First-principles data

With HSE06, we obtain for ScGaZnO4 (R3m) a calculated largest eigenvalue gap in the neighborhood of the Fermi level of 4.189 eV and a calculated energy of the lowest unoccupied state relative to the highest occupied state of 4.189 eV.
With PET-OMat-S (machine-learned potential), we obtain for a (001)-oriented surface of In (I-43d, No. 220) (3.9 Å thick) a surface energy per unit area of 0.4 J m⁻². As measured, In (I4/mmm) has a mean surface energy of 0.63 J/m² (generally measured just below the melting point).
With PBEsol, we obtain for In substituting for Sn in Ba2Sn (Pnma) (1 in 8) (remark: doubtful) a total spin moment m_s of the cell of 0.230 μB and a highest spin moment of any atom of 0.029 μB.
With PBE, we obtain for a (110)-oriented surface of chalcopyrite InLiTe2 (6.9 Å thick) an electron affinity of 3.8 eV.
With LDA, we obtain for a sheet of CdI2-type SnSe2 (1 monolayer) an ionization potential of 6.1 eV.
Calculations on ThCr2Si2-type Co2SrP2 (I4/mmm, No. 139) with PBEsol yield a ΔH_f of -0.9 eV/atom.
Calculations on a neutral P vacancy defect (site 1 of 2) in Al5P2As3 (R3m, No. 160) (40-atom supercell) with SCAN (remark: doubtful: the moment doesn't fit the electron count, so bands are partly filled on this k-mesh) yield a calculated largest eigenvalue gap in the neighborhood of the Fermi level of 0.322 eV and a calculated energy of the lowest unoccupied state relative to the highest occupied state of 0.000 eV.
Calculations on a (100)-oriented surface of ZnBaOS (Cmcm, No. 63) (3.9 Å thick) with PBEsol yield an ionization potential of 4.8 eV.
Calculations on MgZnSe2 (R3m) with PET-OMAD-S+D3(BJ) (machine-learned potential) yield a V/N of 23 Å^3/atom.
Calculations on a neutral Hf vacancy defect in L12 Rh3Hf (32-atom supercell) with TPSS yield a N(E) within ~0.4 eV of E_F of 1.006 states/eV per atom.
Calculations on a neutral Sb interstitial in Al4As3Sb (Pmm2) (32-atom cell) with PBEsol (remark: doubtful: the moment doesn't fit the electron count, so bands are partly filled on this k-mesh) yield a total spin moment m_s of the cell of 0.821 μB and a highest spin moment of any atom of 0.122 μB.
With PW91, we obtain for a (10-10)-oriented surface of ε-TaN (P-62m, No. 189) (6.0 Å thick) a work function Φ of 3.8 eV. Experimentally, TaN (phase not stated) has a work function of 4.3 eV (film, approximate, gate metal).
Calculations on Se substituting for Br in In2BrI (Amm2) (1 in 6) with PET-MAD-S 1.6 (machine-learned potential) yield a substitution energy E_sub of 0.9 eV.
With PW91, we obtain for a (11-20)-oriented surface of SrSi2 (R-3m, No. 166) (7.8 Å thick) a work function Φ of 3.0 eV.
With GFN1-xTB (tight binding), we obtain for GeSi3 (P2/m) a V/N of 23 Å^3/atom.
With PBEsol, we obtain for FeLiP (P4/nmm, No. 129) a V/N of 13 Å^3/atom.
With HSE06, we obtain for a (110)-oriented surface of rutile (TiO2) (9.6 Å thick) a calculated electronic band gap of 3.0 eV. When bulk TiO2 (rutile, P42/mnm) is measured, the band gap is 3.0 eV.
With HSE06@PBE, we obtain for a sheet of Sb4Se3Te3 (C2/m, No. 12) (1 monolayer) a calculated minimum direct band gap of 1.254 eV.
Calculations on CdGeBi2 (P-4m2) with SCAN (remark: doubtful: it includes the strain energy of another functional's geometry) yield a ΔH_f of 0.2 eV/atom.
With WC, we obtain for a (11-20)-oriented surface of CrCuS2 (R3m, No. 160) (6.9 Å thick) a highest spin moment of any atom of 2.735 μB.
Calculations on a neutral N vacancy defect (next to 3 Al and 1 Sc) in Al2InScN4 (P3m1, No. 156) (32-atom supercell, referenced to the pure elements) with MACE-MPA-0 (machine-learned potential) yield an E_f of 4.2 eV.
Calculations on the neutral F self-interstitial in cubic CdF2 (in the fluorine-rich limit, using a cell of 24 atoms) with SevenNet-0 (machine-learned potential) yield an E_f of 0.5 eV.
Calculations on a (111)-oriented surface of auricupride (Cu3Au) (6.6 Å thick) with PBE+D3(BJ) (remark: doubtful) yield a N(E) within ~0.2 eV of E_F of 0.530 states/eV per atom.
Calculations on substitutional As on the N site in W2NbCN2 (P-6m2, No. 187) (1/8 substitution) with PBEsol yield a lattice parameter a of 2.945 angstrom, a c of 8.669 angstrom, an avg. dopant–NN distance (6 neighbors) of 2.371 angstrom and a change in average atomic volume of 5.163 %.
Calculations on a (111)-oriented surface of Co (Fm-3m, No. 225) (16.2 Å thick) with PBE yield a work function Φ of 5.0 eV. As measured, Co (fcc, Fm-3m) has a work function of 5 eV.
Calculations on substitutional Ga on the Sn site (3-fold site) in Sn2Si3C2Ge3 (Cm, No. 8) (1/6 substitution) with r2SCAN yield a N(E) within ~0.4 eV of E_F of 0.120 states/eV per atom.
With HSE06, we obtain for a sheet of TiGaCl6 (R3) (2 layers) an electron affinity of 4.9 eV.
Calculations on MgCaSi (F-43m, No. 216) with r2SCAN yield an alloy formation enthalpy from the Fm-3m parent compounds Mg2Si and Ca2Si of -34.39 meV per atom.
With PBE0, we obtain for MgSnO2 (P2_1/m, No. 11) a calculated largest eigenvalue gap in the neighborhood of the Fermi level of 3.271 eV and a calculated energy of the lowest unoccupied state relative to the highest occupied state of 3.271 eV.
Calculations on MoWVSi6 (Fmm2, No. 42) with PBEsol yield a ΔH_f of -0.5 eV/atom.
Calculations on a sheet of H4MgCdO4 (C2/m, No. 12) (1 monolayer) with PBEsol+D3(BJ) (remark: doubtful) yield a harmonic mean of the directional hole effective masses of 1.169 m0.
With PBEsol, we obtain for a (110)-oriented surface of Cu2Co (I4/mmm, No. 139) (5.2 Å thick) an average nearest-neighbour interatomic distance of 2.424 angstrom, a distance between the top and bottom atomic planes of the slab of 3.497 angstrom and a shortest interatomic contact of 2.350 angstrom.